First-principles data

HfLu₂O₅ [C2/c], on the lattice of Lu2TiO5 | GGA-PBEsol | computed bandgap 4.49 eV